DFT results

N3 U1 Zr2 [Pnma, No. 62]; DFT (r2SCAN); surface energy of the most stable facet and termination 1.42 J m⁻²; work function of the most stable termination of the lowest-energy surface 2.32 eV